formula; space group; functional; remark; formation energy [eV per atom]
PdFe2Nb2Ti; I4mm; r2SCAN; -; -0.08
ZnBeTeS; Cm; PET-OMAD-S (machine-learned potential); -; -0.60
ZnNiLaGe; R3m; PET-OMat-S (machine-learned potential); -; -0.48
RhMoV2; Fm-3m; r2SCAN; -; -0.25
TiHf2SiO8; Cmm2; r2SCAN; -; -3.33
Pt3CoRu2V2; Fmmm; HSE06; -; -0.30
Sc3InGa2N6; P3m1; r2SCAN; -; -1.10
AlGaIn4As6; P3m1; r2SCAN; -; -0.41
PbSr4S5; I4/mmm; r2SCAN; -; -2.13
Ca3Se2Te; P-3m1; PET-OMat-S+D3(BJ) (machine-learned potential); -; -1.95
AuCaSb; P63mc; HSE06; -; -0.89
GaScSr; P4/nmm; HSE06; doubtful: it includes the strain energy of another functional's geometry; -0.44
Li4HgP2; R-3m; PET-OMAD-S (machine-learned potential); -; -0.55
TaTiCN; P31m; HSE06; doubtful: it includes the strain energy of another functional's geometry; -0.77
BiCdTlCl6; P312; PET-OMAD-S (machine-learned potential); -; -1.06
CoCaPH; R-3m; AM05; doubtful: it includes the strain energy of another functional's geometry; -0.61